Calculated properties

Within r2SCAN, MgPd₂Sb₂ [Pmmn] is found to have an average Bader volume of Mg of 6.3 Å^3, an average Bader volume of Pd of 21.9 Å^3 and an average Bader volume of Sb of 26.0 Å^3.

Sr₂SnBi₄ [I4/mmm] was studied in r2SCAN+rVV10, where its average Bader volume of Sr equals 20.8 Å^3, its average Bader volume of Sn equals 32.0 Å^3 and its average Bader volume of Bi equals 40.9 Å^3.

Within r2SCAN+rVV10, Sr5P3 [C2/m] is found to have an average Bader volume of Sr of 23.2 Å^3 and an average Bader volume of P of 42.6 Å^3.

Rb₂NaSbCl₆ [Fm3̄m] was studied in r2SCAN+rVV10, where its average Bader volume of Rb equals 31.3 Å^3, its average Bader volume of Na equals 8.3 Å^3, its average Bader volume of Sb equals 17.6 Å^3 and its average Bader volume of Cl equals 34.5 Å^3.

CaLaAu₂ [P2₁/m] was studied in r2SCAN, where its average Bader volume of Ca equals 14.8 Å^3, its average Bader volume of La equals 23.9 Å^3 and its average Bader volume of Au equals 33.5 Å^3.

Within r2SCAN, Ca₃Cu₄Ga₂ [C2/m] is found to have an average Bader volume of Ca of 14.2 Å^3, an average Bader volume of Cu of 22.2 Å^3 and an average Bader volume of Ga of 22.9 Å^3.

CsCoPuCl₆ [C2] was studied in r2SCAN+U, where its average Bader volume of Cs equals 39.7 Å^3, its average Bader volume of Co equals 10.8 Å^3, its average Bader volume of Pu equals 20.7 Å^3 and its average Bader volume of Cl equals 33.3 Å^3.

Within r2SCAN+rVV10, C₁₆H₂₈Cu₄I₄N₄O₂S₂ [P1̄] is found to have an average Bader volume of N of 14.9 Å^3, an average Bader volume of H of 6.3 Å^3, an average Bader volume of Cu of 14.1 Å^3, an average Bader volume of C of 8.6 Å^3, an average Bader volume of O of 16.7 Å^3 and an average Bader volume of S of 17.8 Å^3.

Within r2SCAN, LaPdZn₂Al [Imm2] is found to have an average Bader volume of La of 22.6 Å^3, an average Bader volume of Pd of 26.1 Å^3, an average Bader volume of Zn of 18.5 Å^3 and an average Bader volume of Al of 12.8 Å^3.

MgTi8S16 [P-3m1] was studied in r2SCAN+rVV10, where its average Bader volume of Mg equals 5.5 Å^3, its average Bader volume of Ti equals 8.8 Å^3 and its average Bader volume of S equals 25.1 Å^3.

Within r2SCAN, Y₈P₃OS₄ [R3̄m] is found to have an average Bader volume of Y of 15.2 Å^3, an average Bader volume of P of 28.9 Å^3, an average Bader volume of O of 17.4 Å^3 and an average Bader volume of S of 27.5 Å^3.

Mn₂Ru₄GaGe [R3̄m] was studied in r2SCAN, where its average Bader volume of Mn equals 9.7 Å^3, its average Bader volume of Ru equals 15.9 Å^3, its average Bader volume of Ga equals 11.1 Å^3 and its average Bader volume of Ge equals 12.3 Å^3.

HfCuAu [P4/mmm] was studied in r2SCAN, where its average Bader volume of Hf equals 13.7 Å^3, its average Bader volume of Cu equals 14.7 Å^3 and its average Bader volume of Au equals 21.6 Å^3.

SmZn₅ [P6/mmm] was studied in r2SCAN, where its average Bader volume of Sm equals 19.7 Å^3 and its average Bader volume of Zn equals 16.3 Å^3.

Within r2SCAN, ordered Hf₀.₅Zr₀.₅Cu₃ [R3̄] is found to have an average Bader volume of Hf of 14.1 Å^3, an average Bader volume of Zr of 13.9 Å^3 and an average Bader volume of Cu of 14.2 Å^3.

Within r2SCAN, Th₂Au₃Ga [Pmm2] is found to have an average Bader volume of Th of 22.2 Å^3, an average Bader volume of Au of 24.2 Å^3 and an average Bader volume of Ga of 18.8 Å^3.

Within r2SCAN, AuSc₇S₅ [Cmcm] is found to have an average Bader volume of Au of 37.2 Å^3, an average Bader volume of Sc of 11.9 Å^3 and an average Bader volume of S of 24.6 Å^3.

Within r2SCAN, La₂Ru₅Si₄ [Fmmm] is found to have an average Bader volume of La of 21.2 Å^3, an average Bader volume of Ru of 20.0 Å^3 and an average Bader volume of Si of 12.7 Å^3.

Within r2SCAN, LiTl₂Rh₃F₁₂ [R3̄m] is found to have an average Bader volume of Li of 2.9 Å^3, an average Bader volume of Tl of 32.9 Å^3, an average Bader volume of Rh of 12.0 Å^3 and an average Bader volume of F of 13.6 Å^3.

Within r2SCAN, Y₂Ni₄Ga₃ [Cmce] is found to have an average Bader volume of Y of 14.8 Å^3, an average Bader volume of Ni of 15.6 Å^3 and an average Bader volume of Ga of 15.8 Å^3.

Within r2SCAN+rVV10, SrSn3Te4 [Cmmm] is found to have an average Bader volume of Sr of 20.2 Å^3, an average Bader volume of Sn of 26.3 Å^3 and an average Bader volume of Te of 41.9 Å^3.

V₂W₇ [P3̄m1] was studied in r2SCAN, where its average Bader volume of V equals 10.0 Å^3 and its average Bader volume of W equals 16.8 Å^3.

Ca₃LaAs₃ [P2₁3] was studied in r2SCAN+rVV10, where its average Bader volume of Ca equals 14.6 Å^3, its average Bader volume of La equals 23.2 Å^3 and its average Bader volume of As equals 38.5 Å^3.

Within r2SCAN+rVV10, CsHTe [Amm2] is found to have an average Bader volume of Cs of 40.7 Å^3, an average Bader volume of H of 8.8 Å^3 and an average Bader volume of Te of 51.4 Å^3.